Calculated properties

HSE06 run on Mg4Ga4PN3 (I4mm) (remark: doubtful: the cell and its end members may not have kept one structure) finished: mixing enthalpy with respect to P4/nmm MgGaN and P4/nmm MgGaP = 105.6 meV per atom
r2SCAN run on Mg2Ga2PN (Imma) (remark: doubtful: the cell and its end members may not have kept one structure) finished: mixing enthalpy with respect to P4/nmm MgGaN and P4/nmm MgGaP = 122.2 meV per atom